formula; symmetry; functional; mean energy of the F centre's absorption band by EOM-CCSD [eV]; photon energy of the lowest part of the F centre's band by EOM-CCSD [eV]; splitting of the F centre's band by EOM-CCSD [eV]
SrCaS2; P4/mmm; EOM-CCSD; 3.13; 2.94; 0.56
Ca4SeS3; Pm-3m; EOM-CCSD; 3.36; 3.36; 0.00